Calculated properties

Within r²SCAN, AlN (P6$_{3}$mc, no. 186) (wurtzite structure, in tension along [2-1-13], other stresses relaxed) is found to have a volume change (at 1% tensile strain) of 0.5 %, a volume change (at 2.5% tensile strain) of 1.3 %, a volume change (at 5% tensile strain) of 2.7 %, a volume change (at 7.5% tensile strain) of 3.9 %, a volume change (at 10% tensile strain) of 5.1 % and a volume change (at 12.5% tensile strain) of 6.3 %.
GaN (P6$_{3}$mc, no. 186) (wurtzite structure, in compression along [2-1-10], other stresses relaxed) was studied in r²SCAN (remark: past the peak, where the crystal may have given way; past the first instability in r2SCAN), where its volume change (at 28% compressive strain) equals -16.1 %.
Within r²SCAN, Si (Fd-3m) (in shear on (001) along [100], other stresses relaxed) is found to have a volume change (at 1.4% shear strain) of 0.0 %, a volume change (at 3.5% shear strain) of 0.0 %, a volume change (at 7% shear strain) of 0.0 %, a volume change (at 10.5% shear strain) of -0.1 %, a volume change (at 14% shear strain) of -0.3 % and a volume change (at 17.5% shear strain) of -0.8 %.
RuAl (Pm$\bar{3}$m, no. 221) (in uniaxial strain normal to (110), lateral lattice held) was studied in r²SCAN (remark: run without spin, though a magnetic state lies lower at the highest stress; past the first instability in r2SCAN), where its volume change (at 18% tensile strain) equals 18.0 %, its volume change (at 21% tensile strain) equals 21.0 %, its volume change (at 24% tensile strain) equals 24.0 %, its volume change (at 27% tensile strain) equals 27.0 %, its volume change (at 30% tensile strain) equals 30.0 % and its volume change (at 33% tensile strain) equals 33.0 %.
GaP (F$\bar{4}$3m, no. 216) (in tension along [100], other stresses relaxed) was studied in r²SCAN, where its volume change (at 1% tensile strain) equals 0.4 %, its volume change (at 2.5% tensile strain) equals 1.0 %, its volume change (at 5% tensile strain) equals 2.2 %, its volume change (at 7.5% tensile strain) equals 3.4 %, its volume change (at 10% tensile strain) equals 4.8 % and its volume change (at 12.5% tensile strain) equals 6.2 %.
An ordered substitutional alloy with Ge occupying 1/8 of the Ga sites in GaAs (F$\bar{4}$3m, no. 216) (neutral Ga7GeAs8 cell of symmetry F-43m, in tension along [111], other stresses relaxed) was studied in r²SCAN, where its volume change (at 15% tensile strain) equals 10.0 %, its volume change (at 16.7% tensile strain) equals 11.5 %, its volume change (at 17.5% tensile strain) equals 12.3 %, its volume change (at 18.8% tensile strain) equals 13.5 % and its volume change (at 20% tensile strain) equals 14.7 %.
Within r²SCAN, SiC (P6$_{3}$mc, no. 186) (4H polytype, in shear on (0001) along [2-1-10], other stresses relaxed) is found to have a volume change (at 1.4% shear strain) of 0.0 %, a volume change (at 3.5% shear strain) of 0.0 %, a volume change (at 7% shear strain) of 0.0 %, a volume change (at 10.5% shear strain) of -0.1 %, a volume change (at 14% shear strain) of -0.2 % and a volume change (at 17.5% shear strain) of -0.3 %.
Ir (Fm$\bar{3}$m, no. 225) (in shear on (110) along [1-10], other stresses relaxed) was studied in r²SCAN (remark: past the first instability in r2SCAN), where its volume change (at 31.5% shear strain) equals 3.9 %.
SiO$_{2}$ (P3$_{1}$21, no. 152) (α-quartz structure, in tension along [2-1-13], other stresses relaxed) was studied in r²SCAN (remark: the indices depend on the axes' setting, which may be turned 180° about c from the usual one), where its volume change (at 17.5% tensile strain) equals 8.7 %, its volume change (at 20% tensile strain) equals 9.1 %, its volume change (at 22.5% tensile strain) equals 9.6 %, its volume change (at 25% tensile strain) equals 10.0 %, its volume change (at 27.5% tensile strain) equals 10.4 % and its volume change (at 30% tensile strain) equals 10.4 %.
Within r²SCAN, CoAl (Pm$\bar{3}$m, no. 221) (in tension along [111], other stresses relaxed) (remark: run without spin, though a magnetic state lies lower at the highest stress) is found to have a volume change (at 15% tensile strain) of 9.0 %, a volume change (at 17.5% tensile strain) of 10.4 %, a volume change (at 20% tensile strain) of 11.7 %, a volume change (at 22.5% tensile strain) of 13.0 %, a volume change (at 25% tensile strain) of 14.2 % and a volume change (at 27.5% tensile strain) of 15.5 %.
WC (P$\bar{6}$m2, no. 187) (WC-type structure, in shear on (10-10) along [-12-10], other stresses relaxed) was studied in r²SCAN, where its volume change (at 1.4% shear strain) equals 0.0 %, its volume change (at 3.5% shear strain) equals 0.0 %, its volume change (at 7% shear strain) equals 0.2 %, its volume change (at 10.5% shear strain) equals 0.4 %, its volume change (at 14% shear strain) equals 0.6 % and its volume change (at 17.5% shear strain) equals 1.0 %.
Within r²SCAN, NiSi (Pnma, no. 62) (MnP-type structure, axes b < a < c, in tension along [110], other stresses relaxed) (remark: the structure may change to another form before the highest stress) is found to have a volume change (at 12.8% tensile strain) of 5.4 %, a volume change (at 13.1% tensile strain) of 5.5 %, a volume change (at 13.8% tensile strain) of 5.8 %, a volume change (at 15% tensile strain) of 6.4 % and a volume change (at 17.5% tensile strain) of 7.6 %.